Simulation summary

At the DFT-r2SCAN level, an added W atom in a-HfO2 (net charge +1, mean of per-cell minimum-energy sites) (remark: a learned potential made the glass; an electronic state is unsure) shows a net Bader charge of W of 1.19 e and a net spin magnetization of 1.5 Bohr magnetons.
At the r²SCAN on r²SCAN+rVV10 geometries level, a surface W atom (bonded to H and 10 W, and to C of the adsorbate; level with the adsorbate-free surface's top heavy atom) beside intact adsorbed benzotriazole on pristine tungsten (110) substrate (θ = 0.88 nm⁻²) shows a W Bader charge (ground state) of 0.12 e and a final-state Bader charge of W, including the core-hole charge of -0.47 e.
According to DFT-r2SCAN, an added W atom in a-Si3N4 (net charge 0, mean of per-cell minimum-energy sites) (remark: a learned potential made the glass; the guest binds to a flaw of the glass in some cells) has a net Bader charge of W of 1.09 e and a net spin magnetization of 1 Bohr magnetons.
According to DFT-r2SCAN, Ta(W)-Cl(Se) in 2H-tungsten diselenide (space group P6_3/mmc) (2H phase, at the experimental lattice parameters, q = 0) has a W Bader charge averaged over 2 atoms located 2.6 Å from the center of the defect of 1.08 e, a Bader partial charge q on one selenium atom lying 2.6 Å from the defect center of -0.61 e, a Se Bader charge averaged over 2 atoms located 2.7 Å from the center of the defect of -0.62 e, a Bader partial charge q on one tungsten atom lying 3.5 Å from the defect center of 1.05 e, an average Bader charge of 2 Se atoms 3.5 Å from the defect center (lower-valued of 2 types at that distance) of -0.61 e and a Se Bader charge averaged over 2 atoms of the type with the higher signed value among 2 types 3.5 Å from the defect center of -0.54 e.
At the DFT-r2SCAN level, a W atom (bonded to 1 H at 1.86 Å and 10 W at 2.69 to 3.28 Å; bonded to the added H; 3.1 Å into the electrode from the electrode's outer plane that the polarization points towards) at interstitial H (3.1 Å into the electrode from the electrode's outer plane that the polarization points away from) in a stack of orthorhombic Hf0.5Zr0.5O2 between W(001) electrodes with 6.0 more O per nm² (remark: one small model of the interface; the stack has a lower, rebuilt form) shows a W Bader charge (ground state) of 0.15 e.